Simulation summary

Task: estimate the LAK on r2SCAN geometries result for an O atom (bonded to 4 In; 3.40 Å from the defect) at interstitial H (charge +1; as a hydroxyl; nearest metals In at 2.3 Å, In at 2.5 Å, In at 2.8 Å, In at 2.8 Å and In at 2.8 Å) in amorphous ternary oxide containing indium and gallium in a mole ratio of 2 to 1 (remark: such values missed their lab check; a learned potential made the glass).
Answer: oxygen-17 quadrupolar coupling C_Q -1.21 MHz

Q: What does ωB97M-V/SMD//B3LYP-D4 with no outer waters give for the aqueous conversion of [Hg(C10H12N2O8)(H2O)]²⁻ (distorted capped trigonal prismatic, singlet, ligand bound by 2 amine N and 4 carboxyl O) to [Hg(C10H12N2O8)]²⁻ (octahedral, singlet, ligand bound by 2 amine N and 4 carboxyl O) (balanced by liquid water; ligand, in any protonation state: ethylenediaminetetraacetate) (remark: not checked against measurements)?
A: The change in standard Gibbs free energy at 25 °C is -1.1 kJ/mol.

Task: estimate the DFT-r2SCAN result for an In atom (with a share of the trapped electrons; neighbours O at 2.14, 2.17, 2.21 and 2.22 Å; nearest metal Ga at 2.75 Å; 3.59 Å from the defect) at an O vacancy holding one H (charge -1; as H on metal; the missing O was bonded to 1 In and 2 Ga; nearest metals In at 1.9 Å, Ga at 2.0 Å, Ga at 2.8 Å, Ga at 3.5 Å and Ga at 3.6 Å) in amorphous ternary oxide containing indium and gallium in a mole ratio of 1 to 5 (remark: such values missed their lab check, which had only other elements; a learned potential made the glass; it may ionize in a larger cell; metals trap two of the electrons, and in HSE06 such forms are almost never as stable as charge +1).
Answer: C_Q(¹¹⁵In) -299 MHz and quadrupolar asymmetry parameter η_Q 0.84

Q: What does DD-r2SCAN give for Cl on N's site in wurtzite AlN (space group P63mc) (net spin 0 μB at charge 0 and 1 μB at charge -1) (remark: such barriers missed their lab check, and real ones can be far lower)?
A: The classical electron capture barrier at charge 0 from the configuration coordinate diagram is 0.00 eV and the Marcus-theory energy barrier to electron capture, initial charge 0 is 0.00 eV.

Q: What does DFT-HSE06 give for Ti_Zr in monoclinic ZrO2 (space group P21/c) (charge -1, spin 1/2, about C1 symmetry, nucleus: O with 1 Ti at 2.03 Å and 2 Zr at 2.04 to 2.11 Å, 2.03 Å from the atom with the most spin)?
A: The isotropic ¹⁷O hyperfine constant A_iso is 4.49 MHz, the anisotropic part b of the ¹⁷O hyperfine interaction (A∥ = a_iso + 2b) is -1.80 MHz, the ¹⁷O quadrupole coupling constant is -1.12 MHz, the electric field gradient asymmetry parameter is 0.61, the net spin within the atom's Voronoi cell is 0.013 electrons and the l = 0 projected spin population in the atom's PAW sphere is -0.001 electrons.

Task: estimate the DFT-HSE06 result for a Si atom (bonded to 3 Ge at 2.36 to 2.38 Å and 1 Si at 2.38 Å; 5.5 Å from the defect's centre; 6.0 Å into the Si0.5Ge0.5 from the Si0.5Ge0.5/SiO2 interface at the channel's upper face) at interstitial H (charge +1; 8.1 Å into the Si0.5Ge0.5 from the Si0.5Ge0.5/SiO2 interface at the channel's lower face) in a stack of Si0.5Ge0.5(001) channel strained to Si with HfO2/SiO2 as gate dielectric (remark: one small model of the interface; the alloy is an ordered stand-in; includes a wider rearrangement of the stack; atoms move off their sites).
Answer: ground-state IAO charge of Si 0.07 e

Q: What does r2SCAN+rVV10 give for intralayer interstitial Pt in free-standing monolayer MoTe2 (2H phase) (remark: such values missed their lab check)?
A: The (2+/+) double donor level above the valence band is -0.43 eV, the (2+/+) double donor level below the conduction band is 1.60 eV, the position of the +2/+1 defect transition level relative to E_vac is -5.50 eV, the (+/0) donor level above the valence band is 0.21 eV, the (+/0) donor level below the conduction band is 0.96 eV and the position of the +1/0 defect transition level relative to E_vac is -4.86 eV.

Q: What does DFT-PBEsol give for the band of the bend of OH bonded to Si (the higher in wavenumber of 2 such; one mode per cell) at the reacting site before the step O-Ru(EtCp)* + N2H4 → O-Ru(NHNH2)* + EtCpH (earlier: Ru(EtCp)(dmpd) binds at O-H and loses dmpd as Hdmpd; dmpd = 2,4-dimethylpentadienyl) on α-cristobalite SiO2(101) with 4.9 single silanols per nm² (1.6 nm² cell) (remark: not checked against measurements; another conformer than in r2SCAN+rVV10)?
A: The per-cell infrared absorption intensity for light polarized normal to the surface is 41 km/mol.

Q: What does DFT-r2SCAN give for As on N's site next to Zn on Ga's site in wurtzite GaN (space group P63mc) (charge -1, atom: As with 3 Ga at 2.24 to 2.25 Å and 1 Zn at 2.26 Å, part of the defect)?
A: The ground-state q_Bader(As) is -0.94 e.

Task: estimate the LC-ωPBE-D3(BJ)/SMD//B3LYP-D4 result for acid hydrolysis of the Si–N bond in the silicon nitride cluster model SiF3-N(SiH3)2 by H3O⁺ in aqueous solution (plus 6 explicit H2O, etchant conc. 1 M, proceeding associatively) (remark: this method missed its lab check; in ωB97M-V/SMD it lies below a neighboring minimum, so is no barrier from that side; probably too high, as the hydronium must stay beside the bond).
Answer: TS2 free energy referenced to the free reactants (H-transfer step, T = 25 °C) 24.0 kJ/mol

Task: estimate the harmonic transition-state theory on r2SCAN+rVV10//rev-vdW-DF2 result for the reaction Ta((CH3)3CN)(N(CH3)2)3* → Ta(CH3C(CH2)(CH3)N)(N(CH3)2)3* + H* on N-terminated ε-TaN(10-11) (remark: the same calculation in rev-vdW-DF2 missed its lab check on barriers).
Answer: log10 of the forward rate constant in s⁻¹ at 200 °C 10.7, log10 of the forward rate constant in s⁻¹ at 300 °C 11.0, log10 of the forward rate constant in s⁻¹ at 400 °C 11.2, 300 °C reverse rate constant per site at unit coverages, log10(k/s⁻¹) 2.9 and log10 of the reactive sticking coefficient at 300 °C 0.0

Q: What does optB88-vdW//rev-vdW-DF2 give for Cl transfer to the surface (MoO2Cl2* → MoO2Cl* + Cl*) on the Si-terminated Mo3Si(110) slab with a preadsorbed Mo layer of 17.7 atoms nm⁻² (periodic surface cell of 1.35 square nanometres) (remark: the same calculation in rev-vdW-DF2 missed its lab check on clean surfaces' barriers; an adsorbed state may be short-lived; it may split as it lands)?
A: The activation barrier relative to the adsorbed reactant is 0.04 eV.

Q: What does PBE0-D3(BJ) on r2SCAN+rVV10 geometries give for the reaction Ge-Se + HCl → Ge-Cl + H-Se of one molecule with one Ge-Se bond in GeSe (amorphous) (one typical 2.4 Å bond, attacked Ge coordination: 2 Se + 2 Ge, leaving Se coordination: 2 Ge, angle at leaving Se: 96°) (remark: barely checked against measurements; a learned potential made the glass; other bonds change too; probably about 0.2 eV too low, to judge by coupled cluster on molecules; the highest of 2 saddles; the attacked bond doesn't fully break)?
A: The barrier height ΔE‡ relative to the infinitely separated molecule and glass is 1.41 eV and the barrier height from the molecule's lowest-energy configuration adjacent to the bond is 1.44 eV.

Task: estimate the HISS result for Ga_i in zincblende GaP (overall spin moment 1 μB when the defect charge is 0, 0 μB when it is -1) (remark: one charge is never the lowest (negative U); such values missed their lab check).
Answer: 0 K emission peak width (FWHM) for capture of a CBM electron by the 0 charge state 0.17 eV

Task: estimate the LAK on r2SCAN geometries result for a Zn atom (bonded to 4 O at 1.91 to 2.03 Å) (the higher in coupling of 2 such) in amorphous Ga-Zn oxide (Ga:Zn = 2:1) (defect-free, quenched sample 4) (remark: such values missed their lab check; a learned potential made the glass).
Answer: ⁶⁷Zn quadrupole coupling constant (C_Q) 24.2 MHz

Task: estimate the LAK on r2SCAN geometries result for an O atom (bonded to 2 Ga and 1 Zn; 2.86 Å from the defect) at an O vacancy with one H 2.1 Å away (charge -1; as H on metal; the missing O was bonded to 3 Ga; the metals nearest to the vacant site are Ga at 1.5 Å, Ga at 1.6 Å, Ga at 2.1 Å, Ga at 3.2 Å and Zn at 3.3 Å) in amorphous ternary oxide containing gallium and zinc in a mole ratio of 5 to 1 (remark: such values missed their lab check; a learned potential made the glass; metals trap two of the electrons).
Answer: oxygen-17 quadrupolar coupling C_Q 5.70 MHz

Q: What does rev-vdW-DF2 give for B2H6 adsorbate on the clean (111) surface of palladium (coverage 0.95 per nm², reacted: split into B2H5 (on Pd) and H (on Pd), 2 B-H bonds opened) (remark: the same calculation in r2SCAN+rVV10 missed its lab check; other products may be lower)?
A: The adsorption energy with surface reaction, referenced to the gas-phase molecule (exothermic negative) is -1.93 eV.

Q: What does binary-encounter-Bethe (BEB) theory on G0W0 levels//ωB97X-D3(BJ) give for gaseous MgHCl (name: chlorohydridomagnesium) (remark: not checked against measurements)?
A: The total ionization cross section at an incident electron energy of 100 eV is 6.37 Å², the total ionization cross section at an incident electron energy of 200 eV is 4.67 Å², the total ionization cross section at an incident electron energy of 500 eV is 2.57 Å² and the total ionization cross section at an incident electron energy of 1000 eV is 1.52 Å².

Task: estimate the HSE06 on r2SCAN geometries result for an O atom (bonded to 1 In, 1 Ga and 1 Zn; 3.66 Å from the defect) at an O vacancy with one H 2.4 Å away (charge -1; as H on metal; the missing O was bonded to 2 Ga and 1 Zn; the metals nearest to the vacant site are Zn at 1.4 Å, Ga at 1.4 Å, Ga at 2.0 Å, Zn at 3.4 Å and Zn at 3.7 Å) in amorphous InGaZnO4 (cooled at 3 K/ps) (remark: such values missed their lab check; a learned potential made the glass; it may ionize in a larger cell; metals trap two of the electrons, and in HSE06 such forms are almost never as stable as charge +1).
Answer: oxygen-17 quadrupolar coupling C_Q 4.75 MHz

Q: What does PBEsol ΔSCF on r2SCAN+rVV10 geometries give for an F atom (in C4F5; bonded to C, and to Hf of the surface) of reacted hexafluorobutadiene (split into C4F5 (on Hf and O) and F (on Hf)) on HfO2(-111) (monoclinic, clean surface) (θ = 0.76 nm⁻²) (remark: not checked against measurements; other products may be lower)?
A: The ΔE_B(F 1s) relative to gas-phase C4F6, F bonded to C at 1.35 Å is -0.80 eV.

Task: estimate the RPBE on r2SCAN+rVV10 geometries result for a shorted capacitor of wurtzite Al0.67Sc0.33N (0001) between Ti-ended TiN(111) electrodes (8 cation planes thick, ordered alloy with zigzag chains of the rarer cation, rock-salt TiN strained to fit the film, abrupt single-domain model, with Sc in place of all the outermost cations at its top interface, polarized toward the top interface) (remark: not checked against measurements; the electrode is strained by up to 5.6%).
Answer: change in electron barrier height at the top interface relative to the stoichiometric interface -0.32 eV

Task: estimate the HSE06-D3(BJ)//r2SCAN+rVV10 result for the etch step (*N)2(*NH)SiF + HF(g) + NH3(g) → (*N)2SiF2 + *NH2 + NH3(g) (HF breaking the Si-N back bond (to *NH), with NH3 as the proton's relay) on a-Si3N4 surface at coverages of 4.3 nm⁻² for NH2 and 4.3 nm⁻² for NH (cleavage of the 1.70 Å bond of the Si initially coordinated by F at 1.61 Å and N at 1.70, 1.78 and 1.82 Å, cell area 1.16 nm²) (remark: r2SCAN+rVV10 missed its lab check on barriers; a barrierless path may exist; a higher saddle may lie on the way; its edge-sharing tetrahedra may be unusually reactive; one patch of a glass that a learned potential made; one site of one small amorphous model; other bonds change too; the saddle covers only a later part of the step; the saddle covers only part of the step; the saddle may be that of another motion; the surface is metastable, as it has a lower form).
Answer: activation energy of the reverse reaction starting from the adsorbed products 0.02 eV

Task: estimate the HSE06 on r2SCAN geometries result for an O atom (bonded to 3 In and 1 Zn; 1.61 Å from the defect) at interstitial H (charge -1; as a hydroxyl; nearest metals In at 2.3 Å, In at 2.5 Å, Zn at 2.5 Å, Zn at 2.6 Å and Zn at 2.7 Å) in non-crystalline In–Ga–Zn oxide with [In]:[Ga]:[Zn] = 2:1:3 (remark: such values missed their lab check; a learned potential made the glass; metals trap two of the electrons, and in HSE06 such forms are almost never as stable as charge +1; the sign means little, as η is near 1).
Answer: oxygen-17 quadrupolar coupling C_Q 2.85 MHz

Task: estimate the rev-vdW-DF2 result for the reaction MoH2Cp2* → MoH2(cyclo[CCHCHCHCH])(Cp)* + H* on Mo(110) precovered with 11.4 O per nm² (1.75 nm² cell) (remark: this method missed its lab check on clean surfaces' barriers; an adsorbate's ring lies on the surface, and has nearly left its metal; the layer has a lower arrangement that the search missed; the barrier may be far too high, as the path may not begin at the reactant's lowest pose).
Answer: activation barrier relative to the adsorbed reactant 0.99 eV